{"formula": "clean Si(100)-p(2×2) with buckled dimers", "case": "C atom (bonded to 3 H and N; one of 3 alike) of intact adsorbed NMe3, surface concentration Γ = 0.85 nm⁻²", "xc": "PBEsol ΔSCF on r2SCAN+rVV10 geometries", "remark": "not checked against measurements", "core-level C 1s binding-energy shift (relative to C bonded to 3 H and N in gaseous NMe3) [eV]": -0.14}
{"formula": "α-cristobalite SiO2(101) with 4.9 single silanols per nm²", "case": "C atom (in a molecule with no bond to the surface; bonded to H and 2 N; C-N 1.32 to 1.36 Å) of intact adsorbed 1,2,4-triazole, coverage 0.61 per nm²", "xc": "HSE06 ΔSCF on r2SCAN+rVV10 geometries", "remark": "not checked against measurements", "core-level C 1s binding-energy shift (relative to C bonded to H and 2 N in gaseous triazole, 1.32 and 1.36 Å from its heavy neighbours) [eV]": 0.42}
{"formula": "α-Al2O3", "case": "nearest-neighbor C_Al–V_O pair, charge +1, atom: C with 2 O at 1.34 to 1.35 Å, part of the defect", "xc": "HSE06 ΔSCF on r2SCAN geometries", "remark": "such values missed their lab check", "C 1s XPS chemical shift vs. C on the Al site (q = +1) [eV]": -3.33}
{"formula": "(2×2)-O/Ru(0001) (0.25 ML, hcp hollow)", "case": "C atom (in CH3; bonded to 3 H, and to Ru of the surface; one of 2 alike) of reacted GaMe3 (split into CH3Ga (on Ru) and 2 × CH3 (on Ru)), surface concentration Γ = 0.99 nm⁻²", "xc": "r2SCAN ΔSCF on r2SCAN+rVV10 geometries", "remark": "not checked against measurements; other products may be lower", "C 1s binding energy shift with respect to C bound to 3 H and one Ga in gaseous trimethylgallium after addition of the adsorbate-free substrate's work function [eV]": -1.95, "initial-state part of the C 1s shift (relative to C bonded to 3 H and Ga in gaseous GaMe3, after adding the adsorbate-free surface's work function) [eV]": 0.98, "final-state (screening) part of the C 1s shift (relative to C bonded to 3 H and Ga in gaseous GaMe3, after adding the adsorbate-free surface's work function) [eV]": -2.93}
{"formula": "Rh(111) (clean surface)", "case": "C atom (in C4H13NSi2; bonded to 3 H and Si; one of 4 alike) of reacted SiMe3(NHSiMe3) (split into C4H13NSi2 (on Rh) and 2 × CH3 (on Rh)), surface concentration Γ = 1.01 nm⁻²", "xc": "RPBE ΔSCF on r2SCAN+rVV10 geometries", "remark": "not checked against measurements; other products may be lower; the hole is probably overscreened in this small cell", "core-level C 1s binding-energy shift (relative to C bonded to 3 H and Si in gaseous SiMe3(NHSiMe3), after adding the adsorbate-free surface's work function) [eV]": -0.31}
{"formula": "pristine surface of amorphous InGaZnO4", "case": "C atom (bonded to O and 2 C) of intact adsorbed hexafluoroacetylacetone (enol), surface concentration Γ = 0.86 nm⁻²", "xc": "HSE06 ΔSCF on r2SCAN+rVV10 geometries", "remark": "not checked against measurements; one small patch, and a learned potential made the glass; at best metastable, as a reacted form is lower; a bond of the surface opens", "ΔEB(C 1s) vs. C bonded to O and 2 C in Hhfac(g) (heavy-neighbor distances 1.23, 1.43 and 1.54 Å) [eV]": -1.74}
{"formula": "hydroxylated m-HfO2(-111) slab with 2.3 singly coordinated and 2.3 bridge-bonded OH groups per nm² of surface", "case": "C atom (bonded to 2 H, O and C; one of 3 alike) of intact adsorbed (3-aminopropyl)triethoxysilane, surface concentration Γ = 0.76 nm⁻²", "xc": "PBEsol ΔSCF on r2SCAN+rVV10 geometries", "remark": "not checked against measurements; partly dissociated, with a bond stretched by over 18%; a bond of the surface opens", "core-level C 1s binding-energy shift (relative to C bonded to 2 H, O and C in gaseous APTES) [eV]": -0.78}
{"formula": "Mo(110)-(2×1)-O (θ = 1/2, 3-fold hollow sites)", "case": "C atom (bonded to 3 H and C; 2.5 Å above the adsorbate-free surface's top heavy atom) of intact adsorbed acetylacetone (enol), surface concentration Γ = 0.89 nm⁻²", "xc": "r2SCAN ΔSCF on r2SCAN+rVV10 geometries", "remark": "not checked against measurements; at best metastable, as a reacted form is lower", "core-level C 1s binding-energy shift (relative to C bonded to 3 H and C in gaseous Hacac, 1.50 Å from its heavy neighbour, after adding the adsorbate-free surface's work function) [eV]": -0.84, "initial-state part of the C 1s shift (relative to C bonded to 3 H and C in gaseous Hacac, 1.50 Å from its heavy neighbour, after adding the adsorbate-free surface's work function) [eV]": 1.16, "final-state (screening) part of the C 1s shift (relative to C bonded to 3 H and C in gaseous Hacac, 1.50 Å from its heavy neighbour, after adding the adsorbate-free surface's work function) [eV]": -2.00}
{"formula": "clean RuAl(110)", "case": "C atom (in C2H5O; bonded to 2 H, O and C) of reacted Si(OEt)4 (split into C6H15O3Si (on Al and Ru) and C2H5O (on Al and Ru)), surface concentration Γ = 1.00 nm⁻²", "xc": "RPBE ΔSCF on r2SCAN+rVV10 geometries", "remark": "not checked against measurements; other products may be lower", "core-level C 1s binding-energy shift (relative to C bonded to 2 H, O and C in gaseous Si(OEt)4, after adding the adsorbate-free surface's work function) [eV]": -1.40}
{"formula": "4H-CSi", "case": "nearest-neighbor As_Si–C_i pair, 4H polytype, charge -1, on the Si site with 4 C at 1.89 to 1.90 Å, atom: C with 1 C at 1.46 Å, 1 As at 1.74 Å and 2 Si at 1.94 to 1.96 Å, part of the defect", "xc": "HSE06 ΔSCF on r2SCAN geometries", "remark": "such values missed their lab check", "C 1s core-level binding energy shift relative to the average over C sites in the perfect crystal [eV]": -1.46}
{"formula": "H/Ge(100)-(2×1) (1 ML, one H per dimer atom)", "case": "C atom (in C2H6N; bonded to 3 H and N; one of 2 alike) of the adsorbed product of the step Ge-H* + SiMe3(NMe2) → Ge-NMe2* + SiHMe3, surface concentration Γ = 0.78 nm⁻²", "xc": "PBEsol ΔSCF on r2SCAN+rVV10 geometries", "remark": "not checked against measurements; the product may have lower forms", "C 1s BE shift referenced to C attached to 3 H and one N in TMSDMA vapor [eV]": -1.24}
{"formula": "hydroxylated m-ZrO2(-111) slab with 4.5 bridge-bonded OH per nm² of surface", "case": "C atom (in C9H24N3Zr; bonded to 2 H, N and C; one of 3 alike) of the adsorbed product of the step O-H* + Zr(NEtMe)4 → O-Zr(NEtMe)3* + HNEtMe, surface concentration Γ = 0.75 nm⁻²", "xc": "r2SCAN ΔSCF on r2SCAN+rVV10 geometries", "remark": "not checked against measurements; the product may have lower forms", "core-level C 1s binding-energy shift (relative to C bonded to 2 H, N and C in gaseous Zr(NEtMe)4) [eV]": -0.62, "initial-state part of the C 1s shift (relative to C bonded to 2 H, N and C in gaseous Zr(NEtMe)4) [eV]": 0.46, "final-state (screening) part of the C 1s shift (relative to C bonded to 2 H, N and C in gaseous Zr(NEtMe)4) [eV]": -1.08}
{"formula": "Si3N4(0001) (β phase, NH2: 6.0 nm⁻², NH: 6.0 nm⁻²)", "case": "C atom (in C4H14HfN3; bonded to 3 H and N; one of 4 alike) of the adsorbed product of the step N-Hf(NMe2)3* + NH3 → N-Hf(NH2)(NMe2)2* + HNMe2 (earlier: Hf(NMe2)4 binds at N-H and loses NMe2 as HNMe2), surface concentration Γ = 0.67 nm⁻²", "xc": "HSE06 ΔSCF on r2SCAN+rVV10 geometries", "remark": "not checked against measurements; the product may have lower forms", "C 1s binding energy shift relative to C bonded to 3 H and one N in gas-phase TDMAH [eV]": -1.82}
{"formula": "adsorbate-free (111) surface of CoSi2 with Si/Co/Si as its top three atomic layers", "case": "C atom (in C6H18N3Si; bonded to 3 H and N; one of 6 alike) of reacted SiH(NMe2)3 (split into C6H18N3Si (on Co and Si) and H (on Co)), surface concentration Γ = 0.91 nm⁻²", "xc": "r2SCAN ΔSCF on r2SCAN+rVV10 geometries", "remark": "not checked against measurements; other products may be lower", "C 1s XPS chemical shift vs. gas-phase SiH[N(CH3)2]3 (C bonded to 3 H and N) after adding the surface's pre-adsorption work function [eV]": 0.11, "initial-state part of the C 1s shift (relative to C bonded to 3 H and N in gaseous SiH(NMe2)3, after adding the adsorbate-free surface's work function) [eV]": 2.26, "final-state (screening) part of the C 1s shift (relative to C bonded to 3 H and N in gaseous SiH(NMe2)3, after adding the adsorbate-free surface's work function) [eV]": -2.15}
{"formula": "Co(0001) (clean surface)", "case": "C atom (in C5MoO5; bonded to O and Mo; one of 2 alike) of reacted Mo(CO)6 (split into C5MoO5 (on Co) and CO (on Co)), surface concentration Γ = 1.19 nm⁻²", "xc": "PBEsol ΔSCF on r2SCAN+rVV10 geometries", "remark": "not checked against measurements; other products may be lower", "C 1s core-level shift (work function of the adsorbate-free surface added) with respect to C bound to O and Mo in gaseous molybdenum hexacarbonyl [eV]": -2.52}